a collision-limit estimate on PBE0-D3(BJ) predicts that the gas-phase reaction [Ag(OEt)]2 → 2 Ag(OEt) (remark: not checked against measurements) has a log10 of an upper bound on the high-pressure rate constant in s⁻¹ (200 °C) of 1.0, a log10 of an upper bound on the high-pressure rate constant in s⁻¹ (300 °C) of 4.3 and a log10 of an upper bound on the high-pressure rate constant in s⁻¹ (400 °C) of 6.6.